Computed values

harmonic transition-state theory on RPBE//rev-vdW-DF2 gives the reaction Ir(C2H4)2(acac)* → Ir(C2H4)(acac)* + C2H4* on Ir(111) precovered with 5.0 C2H5 per nm² (1.61 nm² cell, acac: acetylacetonate) (remark: any barrier to entering the layer is left out; DFT didn't follow the whole path; may be too fast, as any rise to the separated fragments isn't counted) a log10 of the reactive sticking probability at 300 °C, assuming no blocking by the layer of -41.8.

harmonic transition-state theory on RPBE//rev-vdW-DF2 predicts that MoF$_5$* dissociation into MoF$_4$* and F* on the Si-terminated (112) surface of tetragonal MoSi$_2$ with 5.6 preadsorbed I atoms per nm² (1.24 nm² cell) (remark: the surface itself rearranges; the layer rearranges into a higher form than its reference, and a lower one may exist; the search may have missed a lower arrangement of the layer; may be too fast, as any rise to the separated fragments isn't counted; further bonds break past the saddle) has a log10 of the reactive sticking probability at 300 °C, assuming no blocking by the layer of -23.4.

harmonic transition-state theory on r2SCAN+rVV10//rev-vdW-DF2 predicts that Al(CH$_3$)$_2$Cl* ⟶ Al(CH$_3$)$_2$* + Cl* on a 8.6 nm⁻² Cl-precovered, Al-terminated Al$_3$Ta(110) surface (1.4 nm² cell) (remark: the same calculation in rev-vdW-DF2 missed its lab check on clean surfaces' barriers; the layer has a lower arrangement that the search missed; the surface itself rearranges; the layer rearranges into a higher form than its reference, and a lower one may exist; may include a further rebuilding of the surface; may be too fast, as any rise to the separated fragments isn't counted) has a log10 of the reactive sticking probability at 300 °C, assuming no blocking by the layer of -21.3.

harmonic transition-state theory on RPBE//rev-vdW-DF2 gives Ru(dmbd)(CO)$_3$* → Ru(CH$_3$C(CH)C(CH$_2$)CH$_3$)(CO)$_3$* + H* on Ru(0001) with 3.8 CO nm⁻² preadsorbed (1.59 nm² cell, dmbd: 2,3-dimethylbutadiene) (remark: may be too fast, as any rise to the separated fragments isn't counted) a log10 of the reactive sticking probability at 300 °C, assuming no blocking by the layer of -8.8.